When Ba$_2$PCl [R$\bar{3}$m] is calculated with PET-OMat-S (machine-learned potential), the lowest optical phonon at the zone centre (negative if imaginary) is 69.11 cm⁻¹, the mean lattice thermal conductivity at 300 K is 1.332 W/(m K), the lattice thermal conductivity across the c axis at 300 K is 1.724 W/(m K), the lattice thermal conductivity along the c axis at 300 K is 0.546 W/(m K) and the mean lattice thermal conductivity at 300 K with a single isotope of each element is 1.336 W/(m K).
When NbIrP [P-62m] is calculated with vdW-DF3-opt1, the volume is 14.5 Å³ per atom.
We ran MACE-MPA-0 (machine-learned potential) on LuScTi4Co6 [I4/mmm] (at 7.5 GPa) and found that its lowest optical phonon at the zone centre (negative if imaginary) is 81.88 cm⁻¹.
We ran HSEsol on CaPd2Pt2Ag [Imm2] and found that its density of states within about 0.2 eV of the Fermi level is 0.409 states/eV per atom.